Calculated properties

r2SCAN + one-dimensional multiphonon theory with HSE06 coupling gives the complex formed by the H interstitial and substitutional vanadium on the Si site in 4H-silicon carbide (Si_h site, net magnetic moment 2 μB at q = 0 and 1 μB at q = -1, not the lowest-energy form but a metastable one at q = 0) (remark: a lower electronic state was found; one vibration describes it poorly; such values missed their lab check badly, and real capture can be far faster) an electron trapping cross-section at 300 K, direct multiphonon mechanism, trap charge 0 before capture of 4.2e-16 cm².